At the r2SCAN+rVV10 level, the reaction Ge-S + HCl → Ge-Cl + H-S of one molecule with one Ge-S bond in GeS₂ in the amorphous state (after reaction at a typical 2.27 Å bond between the Ge under attack (4 S neighbors) and the leaving S (2 Ge neighbors, bond angle 82°)) (remark: a learned potential made the glass) shows a distance from the attacked Ge to the leaving S of 4.02 Å, a distance from the attacked Ge to the molecule's Cl of 2.22 Å, a distance from the molecule's Cl to the transferred H of 4.40 Å and a distance from the leaving S to the transferred H of 1.35 Å.